First-principles data

- BLiO₅U in P2₁/c, at a temperature of 600 K: r²SCAN median heat-carrier speed in the most thermally conductive direction 2.0 km s⁻¹, median heat-carrier lifetime in the most thermally conductive direction 3.5 ps